First-principles data

HSE06 ΔSCF on r2SCAN+rVV10 geometries gives a surface Zr atom (bonded to 6 O, and to Cl of the adsorbate; 1.6 Å below the adsorbate-free surface's top heavy atom; one of 2 alike) beside intact adsorbed BCl3 on hydroxylated monoclinic ZrO2(-111), with 4.5 bridging OH per nm² (coverage 0.75 per nm²) (remark: its lab check passed, but had no case like this; its calibration, in a metal, may not carry over; a bond of the surface opens; less sure for a transition metal in a compound) a Zr 3d5/2 binding energy (referenced to the vacuum level of the adsorbate-free surface, calibrated to one measured line) of 186.33 eV.